First-principles data

Task: estimate the r2SCAN+rVV10 result for trigonal Ni1 P2 Se7 in No. 164.
Answer: density 5.60 g/cm³, energy above competing phases 211 meV/atom, cohesive energy 3.04 eV/atom and states at Fermi level 0.47 per eV per atom

Q: What does r2SCAN+rVV10 give for the (101) surface of LiGaO2 in I-42d?
A: The surface energy is 1.62 J/m2.

Task: estimate the r2SCAN result for hexagonal Cu3 O6 Y1 in No. 191.
Answer: formation energy -1.25 eV/atom

Task: estimate the r2SCAN+rVV10 result for InGaS in P-3m1.
Answer: density 5.48 g/cm³, energy above competing phases 149 meV/atom, cohesive energy 3.29 eV/atom and states at Fermi level 0.32 per eV per atom